Within LDA, a (010)-oriented WGeSi surface (Cm) (9.2-Å-thick slab) is found to have an E_vac − EF of 4.66 eV.
Within PBE, Sn substituting for Sb in a sheet of Sb2Se3 (1 in 14) is found to have an ionisation energy of 5.22 eV.
A sheet of ordered BiSbSe₀.₅Te₂.₅ (C2/m) (3L) was studied in rev-vdW-DF2, where its electron affinity χ equals 4.85 eV.
The (110) surface of RuTi (Pm-3m) (6.4 Å film) was studied in PBEsol, where its D(E) averaged from about 0.2 eV below to about 0.2 eV above EF equals 0.715 states/eV per atom.